Ba2MgGa4Al3 [P-4m2], neutral Mg-on-Ba antisite, 30-atom cell, from the pure elements by PET-MAD-S 1.6 (machine-learned potential) → formation enthalpy 2.67 eV
Ca2 Nb1 Ru6 Ta3 [#107] by r2SCAN meta-GGA → mean atomic volume 17.2 Å³/atom
Co1 Rh1 [#156] by DFT (PBEsol) → compression modulus 257 GPa
Al2 C4 Ta5 W1 [#164], Ta(Al) (q = 0) defect, cell size N_atoms = 48 by DFT (PBEsol) → density of states N(E) averaged over approximately EF ± 0.4 eV 0.335 states/eV per atom
Ba3Pd2Ga2 [Immm] by r2SCAN meta-GGA → mean atomic volume 30.2 Å³/atom
Fe1 Nb1 O6 Sr2 (010) [#14], slab thickness = 11.1 Å by HISS (remark: not the ground state; doubtful: it includes the strain energy of another functional's geometry) → E_surf 1.28 J m⁻²
F3 In1 Mn1 (100) [#12], slab thickness = 16.2 Å by MACE-MPA-0 (machine-learned potential) (remark: not the ground state) → E_surf 0.21 J m⁻²
Co3 Cu4 (100) [#107], slab thickness = 3.7 Å by r2SCAN meta-GGA → net magnetization 0.83 μB/atom